DFT results

Calculations on a neutral Au-on-Ag antisite in AgAuO (Cmme) (24-atom cell, from the pure elements) with PBE (remark: doubtful: it includes the strain energy of another functional's geometry) yield a formation enthalpy of 0.41 eV.
Calculations on neutral interstitial N (N_i) in alpha-GaN (36-atom cell, N-rich) with PET-OMat-S (machine-learned potential) yield a formation enthalpy of 4.30 eV.
With PET-OMat-S (machine-learned potential), we obtain for a neutral Pb antisite on the Te site (Pb_Te) (next to 6 Pb) in Pb3CdTe4 (#166) (32-atom cell, from the pure elements) a formation enthalpy of 2.11 eV.
With MACE-MPA-0 (machine-learned potential), we obtain for a neutral Sn vacancy (site 3 of 3) in SnSiGe2 (P1) (24-atom cell, from the pure elements) a formation enthalpy of 1.54 eV.
Calculations on a neutral N-on-Al antisite (next to 4 P) in Ga3Al2NP4 (Cm) (30-atom cell, from the pure elements) with PET-OMat-S (machine-learned potential) yield a formation enthalpy of 4.11 eV.
With optB88-vdW, we obtain for a neutral vacancy on the Ta sublattice (V_Ta) in BiTaS4 (#8) (36-atom cell, from the pure elements) (remark: doubtful: it includes the strain energy of another functional's geometry) a formation enthalpy of 5.08 eV.
With PBEsol, we obtain for a neutral Al antisite on the Ru site (Al_Ru) in RuCoAl2 (#225) (32-atom cell, from the pure elements) a formation enthalpy of 0.99 eV.
Calculations on a neutral C interstitial in VSiC2 (P3m1) (32-atom cell, from the pure elements) with PBEsol yield a formation enthalpy of 1.47 eV.
With PBE+D3(BJ), we obtain for a neutral Te-on-Se antisite (site 2 of 7) in Nb4Se7Te (P3m1) (36-atom cell, from the pure elements) a formation enthalpy of 0.63 eV.
Calculations on a neutral Si antisite on the Ge site (Si_Ge) (next to 6 Co and 3 Ti) in Ti3Co3Ge2Si (#143) (27-atom cell, from the pure elements) with PBEsol yield a formation enthalpy of -0.68 eV.
With PBE+D3(BJ), we obtain for a neutral Al-on-Ga antisite in CuAu-ordered GaAlAs2 (P-4m2) (32-atom cell, from the pure elements) (remark: doubtful: it includes the strain energy of another functional's geometry) a formation enthalpy of -0.22 eV.
Calculations on a neutral interstitial H atom (H_i) in MgHfB4 (#47) (24-atom cell, from the pure elements) with PBE (remark: doubtful: it includes the strain energy of another functional's geometry) yield a formation enthalpy of 1.21 eV.
Calculations on a neutral Se antisite on the Mo site (Se_Mo) in TiMoS3Se (#156) (24-atom cell, from the pure elements) with r2SCAN+D3(BJ) yield a formation enthalpy of 5.82 eV.
Calculations on a neutral vacancy on the Bi sublattice (V_Bi) (4-fold site) in Lu2IrAgBi2 (#160) (24-atom cell, from the pure elements) with PET-OMat-S (machine-learned potential) yield a formation enthalpy of 2.72 eV.
Calculations on a neutral vacancy on the N sublattice (V_N) (site 1 of 2) in HfTiN2Cl2 (#25) (24-atom cell, from the pure elements) with MACE-MPA-0+D3(BJ) (machine-learned potential) yield a formation enthalpy of 2.36 eV.
With PBEsol+D3(BJ), we obtain for neutral interstitial Bi (Bi_i) in Bi2Te3 (#166) (under -2.25% of biaxial strain in the (0001) plane, 35-atom cell, Bi-rich) (remark: doubtful: it includes the strain energy of another functional's geometry) a formation enthalpy of 2.30 eV.